DFT results

compound, symmetry, functional, formation energy [eV per atom]
rhombohedral GaInO3, R32, MACE-MPA-0 (machine-learned potential), -1.82